With r2SCAN+rVV10, we obtain for the reaction SiMe3(NMe2) → SiC4H12N* + CH3* (SiMe3(NMe2) = (dimethylamino)trimethylsilane) on bare molybdenum(110) (cell footprint 1.12 nm²) a Si-C distance at the transition state (a bond that the reaction breaks) of 1.97 Å and a lower bound on the transition state's imaginary frequency of 99 cm-1.